DFT results

We ran r2SCAN+rVV10 on a surface N atom (bonded to 2 Si, and to Cl of the adsorbate; 0.3 Å below the adsorbate-free surface's top heavy atom) beside reacted ClF3 (split into Cl (on N) and 3 × F (on Si)) on pristine β-Si3N4(0001) (at a coverage of 0.67/nm²) (remark: the surface is metastable, as it has a lower form; other products may be lower) and found that its min. N-Si bond distance is 1.73 Å, its length of the longest nitrogen–silicon bond is 1.77 Å and its r(N_surf–Cl_ads) is 1.74 Å.